Computed values

PtRh [C2/m, #12] was studied in DFT (r2SCAN), where its unscreened Drude ħω_p equals 7.79 eV, its lowest of the three principal unscreened plasma energies equals 6.89 eV, its plasmonic quality factor −ε$_1$/ε$_2$ at 633 nm equals 1.2, its percentage of solar radiation absorbed by an opaque slab equals 17 %, its visible light transmittance of a 10 nm film equals 13 % and its spectral width of the hyperbolic regime equals 0.00 eV. Within DFT (r2SCAN), CaCu$_6$Y$_2$ [P6/mmm, #191] is found to have an unscreened Drude ħω_p of 4.53 eV, a lowest of the three principal unscreened plasma energies of 4.14 eV, a ħω of the lowest plasmon of 12.08 eV, a plasmonic quality factor −ε$_1$/ε$_2$ at 633 nm of 1.2, a percentage of solar radiation absorbed by an opaque slab of 31 % and a visible light transmittance of a 10 nm film of 43 %. Ga$_4$In$_3$Zn$_2$ [C2/m, #12] was studied in DFT (r2SCAN), where its unscreened Drude ħω_p equals 7.71 eV, its lowest of the three principal unscreened plasma energies equals 7.08 eV, its ħω of the lowest plasmon equals 12.35 eV, its plasmonic quality factor −ε$_1$/ε$_2$ at 633 nm equals 1.9, its percentage of solar radiation absorbed by an opaque slab equals 13 % and its visible light transmittance of a 10 nm film equals 12 %. Within DFT (r2SCAN), AlGa$_3$Zn$_3$ [R-3, #148] is found to have an unscreened Drude ħω_p of 9.52 eV, a lowest of the three principal unscreened plasma energies of 8.98 eV, a ħω of the lowest plasmon of 13.73 eV, a plasmonic quality factor −ε$_1$/ε$_2$ at 633 nm of 2.0, a percentage of solar radiation absorbed by an opaque slab of 9 % and a visible light transmittance of a 10 nm film of 9 %. Ag6Sn [R-3m] was studied in DFT (r2SCAN), where its unscreened Drude ħω_p equals 7.21 eV, its lowest of the three principal unscreened plasma energies equals 7.04 eV, its plasmonic quality factor −ε$_1$/ε$_2$ at 633 nm equals 1.0, its percentage of solar radiation absorbed by an opaque slab equals 25 %, its visible light transmittance of a 10 nm film equals 33 % and its spectral width of the hyperbolic regime equals 0.00 eV. Within DFT (r2SCAN), ScIrB4 [Pbam] is found to have an unscreened Drude ħω_p of 3.41 eV, a lowest of the three principal unscreened plasma energies of 2.92 eV, a ħω of the lowest plasmon of 23.02 eV, a percentage of solar radiation absorbed by an opaque slab of 52 %, a visible light transmittance of a 10 nm film of 32 % and a spectral width of the hyperbolic regime of 0.00 eV. Within DFT (r2SCAN), V4Mo5Cr [P4/mmm] is found to have an unscreened Drude ħω_p of 7.11 eV, a lowest of the three principal unscreened plasma energies of 6.64 eV, a ħω of the lowest plasmon of 11.20 eV, a plasmonic quality factor −ε$_1$/ε$_2$ at 633 nm of 0.08, a percentage of solar radiation absorbed by an opaque slab of 33 % and a visible light transmittance of a 10 nm film of 15 %. Within DFT (r2SCAN), BaMg3Zn [P21/m] is found to have an unscreened Drude ħω_p of 3.70 eV, a lowest of the three principal unscreened plasma energies of 3.56 eV, a ħω of the lowest plasmon of 9.74 eV, a plasmonic quality factor −ε$_1$/ε$_2$ at 633 nm of 0.74, a percentage of solar radiation absorbed by an opaque slab of 31 % and a visible light transmittance of a 10 nm film of 28 %. Within DFT (r2SCAN), Ag$_3$In$_4$SnSr$_2$ [P-4m2, #115] is found to have an unscreened Drude ħω_p of 4.80 eV, a lowest of the three principal unscreened plasma energies of 3.80 eV, a ħω of the lowest plasmon of 10.82 eV, a plasmonic quality factor −ε$_1$/ε$_2$ at 633 nm of 0.23, a percentage of solar radiation absorbed by an opaque slab of 37 % and a visible light transmittance of a 10 nm film of 25 %. Mg$_3$MoPd$_{12}$ [P4/mmm, #123] was studied in DFT (r2SCAN), where its unscreened Drude ħω_p equals 3.36 eV, its lowest of the three principal unscreened plasma energies equals 2.47 eV, its plasmonic quality factor −ε$_1$/ε$_2$ at 633 nm equals 0.40, its percentage of solar radiation absorbed by an opaque slab equals 34 %, its visible light transmittance of a 10 nm film equals 20 % and its spectral width of the hyperbolic regime equals 0.00 eV. Within DFT (r2SCAN), SrTl2 [P63/mmc] is found to have an unscreened Drude ħω_p of 2.64 eV, a lowest of the three principal unscreened plasma energies of 2.48 eV, a ħω of the lowest plasmon of 9.82 eV, a plasmonic quality factor −ε$_1$/ε$_2$ at 633 nm of 0.31, a percentage of solar radiation absorbed by an opaque slab of 38 % and a visible light transmittance of a 10 nm film of 18 %. Within DFT (r2SCAN), Ag$_5$Al$_2$Au$_{12}$ [Immm, #71] is found to have an unscreened Drude ħω_p of 6.41 eV, a lowest of the three principal unscreened plasma energies of 5.87 eV, a plasmonic quality factor −ε$_1$/ε$_2$ at 633 nm of 3.5, a percentage of solar radiation absorbed by an opaque slab of 18 %, a visible light transmittance of a 10 nm film of 49 % and a spectral width of the hyperbolic regime of 0.00 eV. Within DFT (r2SCAN), Au$_2$NiSc$_3$Zn$_3$ [P-62m, #189] is found to have an unscreened Drude ħω_p of 4.59 eV, a lowest of the three principal unscreened plasma energies of 3.98 eV, a ħω of the lowest plasmon of 12.36 eV, a plasmonic quality factor −ε$_1$/ε$_2$ at 633 nm of 0.36, a percentage of solar radiation absorbed by an opaque slab of 37 % and a visible light transmittance of a 10 nm film of 26 %. Within DFT (r2SCAN), AlB$_2$Ru$_2$ [I4/mmm, #139] is found to have an unscreened Drude ħω_p of 4.98 eV, a lowest of the three principal unscreened plasma energies of 0.66 eV, a ħω of the lowest plasmon of 1.64 eV, a transparency bandwidth above the plasmon resonance of 0.00 eV, a percentage of solar radiation absorbed by an opaque slab of 49 % and a visible light transmittance of a 10 nm film of 35 %. Within DFT (r2SCAN), MnSiTb [P4/nmm, #129] is found to have an unscreened Drude ħω_p of 1.18 eV, a lowest of the three principal unscreened plasma energies of 1.10 eV, a ħω of the lowest plasmon of 15.62 eV, a percentage of solar radiation absorbed by an opaque slab of 51 %, a visible light transmittance of a 10 nm film of 26 % and a spectral width of the hyperbolic regime of 0.00 eV. Within DFT (r2SCAN), InPd$_2$Y$_2$ [Immm, #71] is found to have an unscreened Drude ħω_p of 4.09 eV, a lowest of the three principal unscreened plasma energies of 2.70 eV, a ħω of the lowest plasmon of 11.84 eV, a plasmonic quality factor −ε$_1$/ε$_2$ at 633 nm of 0.44, a percentage of solar radiation absorbed by an opaque slab of 42 % and a visible light transmittance of a 10 nm film of 38 %. Ag$_3$Al$_4$ [I4mm, #107] was studied in DFT (r2SCAN), where its unscreened Drude ħω_p equals 7.54 eV, its lowest of the three principal unscreened plasma energies equals 5.91 eV, its ħω of the lowest plasmon equals 13.06 eV, its plasmonic quality factor −ε$_1$/ε$_2$ at 633 nm equals 0.84, its percentage of solar radiation absorbed by an opaque slab equals 19 % and its visible light transmittance of a 10 nm film equals 13 %. Ir$_5$MoZr$_6$ [Cmmm, #65] was studied in DFT (r2SCAN), where its unscreened Drude ħω_p equals 4.89 eV, its lowest of the three principal unscreened plasma energies equals 4.61 eV, its ħω of the lowest plasmon equals 11.76 eV, its percentage of solar radiation absorbed by an opaque slab equals 41 %, its visible light transmittance of a 10 nm film equals 22 % and its spectral width of the hyperbolic regime equals 0.00 eV. Within DFT (r2SCAN), Mo$_3$NbTaW [P2$_1$/m, #11] is found to have an unscreened Drude ħω_p of 6.72 eV, a lowest of the three principal unscreened plasma energies of 6.44 eV, a ħω of the lowest plasmon of 10.89 eV, a plasmonic quality factor −ε$_1$/ε$_2$ at 633 nm of 0.11, a percentage of solar radiation absorbed by an opaque slab of 34 % and a visible light transmittance of a 10 nm film of 17 %. Within DFT (r2SCAN), MgSi$_2$Y [Pnma, #62] is found to have an unscreened Drude ħω_p of 3.03 eV, a lowest of the three principal unscreened plasma energies of 1.94 eV, a ħω of the lowest plasmon of 15.15 eV, a percentage of solar radiation absorbed by an opaque slab of 46 %, a visible light transmittance of a 10 nm film of 24 % and a spectral width of the hyperbolic regime of 0.00 eV. Within DFT (r2SCAN), InTa4S8 [P63/mmc] is found to have an unscreened Drude ħω_p of 2.14 eV, a lowest of the three principal unscreened plasma energies of 0.25 eV, a ħω of the lowest plasmon of 1.15 eV, a transparency bandwidth above the plasmon resonance of 1.03 eV, a percentage of solar radiation absorbed by an opaque slab of 71 % and a visible light transmittance of a 10 nm film of 72 %. Within DFT (r2SCAN), AuMg$_2$Pd [P4/mmm, #123] is found to have an unscreened Drude ħω_p of 7.87 eV, a ħω of the lowest plasmon of 13.68 eV, a plasmonic quality factor −ε$_1$/ε$_2$ at 633 nm of 1.7, a percentage of solar radiation absorbed by an opaque slab of 18 %, a visible light transmittance of a 10 nm film of 33 % and a spectral width of the hyperbolic regime of 0.00 eV. MgRu$_2$Si [Cmcm, #63] was studied in DFT (r2SCAN), where its unscreened Drude ħω_p equals 4.65 eV, its lowest of the three principal unscreened plasma energies equals 2.65 eV, its ħω of the lowest plasmon equals 22.14 eV, its plasmonic quality factor −ε$_1$/ε$_2$ at 633 nm equals 0.09, its percentage of solar radiation absorbed by an opaque slab equals 40 % and its visible light transmittance of a 10 nm film equals 23 %. Ir$_2$Mg$_2$PtY$_3$Zn [Amm2, #38] was studied in DFT (r2SCAN), where its unscreened Drude ħω_p equals 3.20 eV, its lowest of the three principal unscreened plasma energies equals 2.82 eV, its plasmonic quality factor −ε$_1$/ε$_2$ at 633 nm equals 0.35, its percentage of solar radiation absorbed by an opaque slab equals 39 %, its visible light transmittance of a 10 nm film equals 26 % and its average interband dielectric loss factor ε″ over the 800–2500 nm band equals 41.